HSE06 + SOC gives Ba4BiPO (space group I4mm) an intrinsic carrier conc. (T = 300 K) of 8.2e+12 cm^-3. r2SCAN + SOC predicts that lanthanum zirconium sulfide (La2ZrS5) (space group Pnma, No. 62) has an intrinsic carrier conc. (T = 600 K) of 5.7e+13 cm^-3. HSE06 + SOC predicts that B6C (space group R-3m, No. 166) has an intrinsic carrier conc. (T = 300 K) of 3.9e+18 cm^-3, an intrinsic carrier conc. (T = 600 K) of 3.7e+19 cm^-3 and an intrinsic carrier conc. (T = 900 K) of 9.4e+19 cm^-3. HSE06 + SOC predicts that CdC6O4Cl2·3H2O (space group C2/c) has an intrinsic carrier conc. (T = 900 K) of 1.9e+15 cm^-3.